Calculated properties

We ran r2SCAN on orthorhombic NbO6Pb2Zr (space group No. 25) and found that its density of states at the Fermi level is 0.254 states/eV per atom. When rhombohedral BInP2 (space group No. 160) (4.5 GPa) is calculated with PBEsol, the density of states at the Fermi level is 0.189 states/eV per atom and the mean Fermi velocity is 4.832 10⁵ m/s. We ran PBE on tetragonal Ga4LaPt4Y (space group No. 99) (remark: doubtful) and found that its density of states at the Fermi level is 0.680 states/eV per atom. We ran PBE on ReSSe (space group P-3m1) and found that its density of states at the Fermi level is 0.620 states/eV per atom. When cubic AlCGa (space group No. 216) is calculated with PBE+D3, the density of states at the Fermi level is 0.299 states/eV per atom and the mean Fermi velocity is 9.810 10⁵ m/s. When tetragonal AuLiSb (space group No. 129) is calculated with PBEsol, the density of states at the Fermi level is 0.465 states/eV per atom. We ran PBEsol on rhombohedral NZr3 (space group No. 167) (biaxial ε∥ = -1.5%, (0001) plane) and found that its density of states at the Fermi level is 0.845 states/eV per atom, its energy relative to the unstrained cell is 6.449 meV/atom and its mean in-plane stress, positive in tension is -3.858 GPa. When hexagonal GaSe (space group No. 194) is calculated with LDA, the density of states at the Fermi level is 0.381 states/eV per atom and the mean Fermi velocity is 6.985 10⁵ m/s. We ran LDA on orthorhombic OS3Ti2 (space group No. 38) (ε_[010] = +1.6%, uniaxial) and found that its density of states at the Fermi level is 0.077 states/eV per atom and its uniaxial stress, positive in tension is 3.440 GPa. We ran r2SCAN on L12 Co3Ta (space group No. 221) (5 GPa) and found that its density of states at the Fermi level is 0.626 states/eV per atom and its mean Fermi velocity is 3.264 10⁵ m/s. We ran revPBE on HfTiN2 (space group P-3m1) (on the lattice of HfMoN2) and found that its density of states at the Fermi level is 0.558 states/eV per atom and its mean Fermi velocity is 4.056 10⁵ m/s. We ran revPBE on monoclinic Bi7Br3 (space group No. 12) (3 GPa) (remark: doubtful) and found that its density of states at the Fermi level is 0.509 states/eV per atom. When trigonal MoReS2Se2 (space group No. 156) is calculated with PBE+D3(BJ), the density of states at the Fermi level is 0.517 states/eV per atom. When tetragonal CdGeS2 (space group No. 140) (ε_[001] = +0.75%, uniaxial) is calculated with PBE+D3(BJ), the density of states at the Fermi level is 0.362 states/eV per atom, the energy relative to the unstrained cell is 0.451 meV/atom and the uniaxial stress, positive in tension is 0.774 GPa. We ran LDA on Ta2WC3 (space group P-3m1) and found that its density of states at the Fermi level is 0.401 states/eV per atom. When orthorhombic MnW (space group No. 65) is calculated with rSCAN, the density of states at the Fermi level is 0.876 states/eV per atom, the mean Fermi velocity is 4.515 10⁵ m/s, the spin polarisation near the Fermi level is -7.25 % and the largest spin moment on one atom is 2.581 μB. When rhombohedral MgPb (space group No. 166) (constrained to the InPb lattice) is calculated with PBE, the density of states at the Fermi level is 0.502 states/eV per atom, the shear modulus (Hill average) is 6.65 GPa, the Young's modulus (Hill average) is 18.16 GPa, the elastic constant C11 is 43.95 GPa, the elastic constant C12 is 19.45 GPa and the elastic constant C13 is 16.62 GPa. When tetragonal BaCaNbO6Ti (space group No. 99) (10 GPa) is calculated with AM05, the density of states at the Fermi level is 0.196 states/eV per atom.